{"compound": "Ca2MgAsN", "space_group": "Ima2", "method": "r²SCAN", "largest coupling k² of a plate's longitudinal thickness vibration [%]": 5.5, "largest longitudinal piezoelectric strain coefficient d [pC/N]": 11.5, "largest longitudinal piezoelectric stress coefficient [C/m²]": 1.34, "largest longitudinal piezoelectric voltage coefficient g [mV m/N]": 44.4, "hydrostatic piezoelectric coefficient [pC/N]": 8.1, "largest piezoelectric shear coefficient of any cut [pC/N]": 10.2}
{"compound": "BaMgAsH", "space_group": "P3m1, no. 156", "method": "r²SCAN", "largest coupling k² of a plate's longitudinal thickness vibration [%]": 14.4, "largest longitudinal piezoelectric strain coefficient d [pC/N]": 27.0, "largest longitudinal piezoelectric stress coefficient [C/m²]": 1.05, "largest transverse coefficient e31,f of a clamped film [C/m²]": 0.89, "largest longitudinal piezoelectric voltage coefficient g [mV m/N]": 157.3, "largest harvesting figure e31,f²/ε [GPa]": 6.6}